{"compound": "gaseous CuC9H19N2O in the saturated vapor over solid Cu2(C9H19N2O)2 (C9H19N2O has SMILES CCOC(=NC(C)C)[N-]C(C)C)", "system": "P21/c molecular crystal with 2 formula units in the primitive unit cell", "method": "rev-vdW-DF2", "remark": "this method missed its lab check on differences between like compounds; melting and decomposition are ignored; this method overstates metal-organics' vapor pressures, on average over tenfold; a very soft mode may overstate the entropy and pressure; this functional's sublimation energies depend on the pseudopotentials", "molar fraction at a saturation vapour pressure of 1 Torr": 9.6e-22}
{"compound": "gaseous In2(mmp)2(Me)4 in the saturated vapor over solid In2(mmp)2(Me)4", "system": "P21/c molecular crystal with 2 formula units in the primitive unit cell", "method": "PBE0-D4//rev-vdW-DF2", "remark": "the same calculation in rev-vdW-DF2 missed its lab check on differences between like compounds; melting and decomposition are ignored; this method overstates metal-organics' vapor pressures, on average over tenfold", "molar fraction at a saturation vapour pressure of 1 Torr": 1}